BiO2 (No. 15) by r2SCAN → net moment 0.00 μB/atom
Hf3Ti7Ga3Sb3 (P-62m) by r2SCAN+rVV10 → energy of formation -0.58 eV/atom
Na2Re3Se6 (No. 15), As_Se by the study of a defect (r2SCAN+rVV10, against HSE06's band edges) → defect's formation energy in mid-gap, under the growth that favours it 0.34 eV
Sc2Mo3O12 (Pbcn), (100) surface by the study of adsorption in HSE06+D4 (starting from r2SCAN's structures) → adsorption energy of OH by HSE06+D4 2.26 eV
Hf12N7Ti (No. 148) by PBEsol → net moment 0.00 μB/atom
Ba2O6SnTi (No. 225) by HSE06 → volume 13.3 Å³/atom
N2YZr (No. 166), O_i by r2SCAN → binding energy of one added O atom 1.76 eV, volume that one added O atom takes up 12.1 Å³, change of the cell's net moment with one O atom added 0.00 μB
pyrite-type MgSe2 (Pa-3) by r2SCAN+rVV10 → theoretical least direct gap 2.13 eV
GeO32Sr23Zr4 (No. 8) by a learned potential, on a structure that the potential relaxed and DFT didn't → volume by a learned potential, on a structure that it relaxed and DFT didn't 17.20 Å³ per atom, formation energy by a learned potential, on a structure that it relaxed and DFT didn't -3.185 eV per atom, energy above rivals by a learned potential, on a structure that it relaxed and DFT didn't 56 meV per atom
HfMo2Nb6(40-1) slab (No. 12) by r2SCAN → surface energy 2.48 J/m2
Be5Cd24MgSe30 (No. 5) by HSEsol → net moment 0.00 μB/atom
Be2Se3Zn(010) slab (No. 43) by r2SCAN+rVV10 → semilocal electron affinity 3.02 eV, semilocal ionisation energy 6.07 eV
Mg7Pt2Au2 (I4/mmm), (112) surface by r2SCAN → surface energy 0.98 J/m2
As2Ge2Te5 (No. 164) by derived from HSE06, and from the study of doping limits (r2SCAN+rVV10, against HSE06's band edges) → span between the two doping limits -0.17 eV
V2GaN (P63/mmc), (20-21) surface by r2SCAN → surface energy 1.77 J/m2
Fe5P4Ti3 (No. 6) by r2SCAN → theoretical band gap 0.00 eV